Computed values

Compound; Symmetry; System; Functional; Result
ScInN2; C2/c; neutral N interstitial, 32-atom cell; MS1; "computed widest gap near the Fermi level 0.655 eV; computed gap between filled and empty levels 0.368 eV"
UNa2I6; R-3; -; r²SCAN+D3(BJ); net moment 0.22 μB per atom
Al8P3As2Sb3; Cm; N substituting for As (site 1 of 2), 1 in 4; PBEsol; substitution energy 0.19 eV
In5NAs2Sb2; Cm; -; HSE06; computed band gap 0.00 eV
Pt3Rh2V3; Pm; -; PBEsol; energy of formation -0.50 eV per atom
VTeI; P21/m; sheet, 2 layers; HSEsol; electron affinity 4.59 eV
Ag3SbTe4; Pmn21; Sn substituting for Sb, 1 in 4; SevenNet-l3i5 (machine-learned potential); substitution energy -0.51 eV
PtMn3N; P-4m2; neutral He_{i}, 40-atom cell; HSE06; "net spin moment of the cell 1.877 μB; largest spin moment on one atom 3.513 μB"